| Crystal | Space group | Method | V/N [Å³ per atom] |
|---|---|---|---|
| NaCO3 | R-3c | SevenNet-0 (machine-learned potential) | 13.6 |
| LaCuSb | P-6m2 | DFT (r2SCAN) | 24.9 |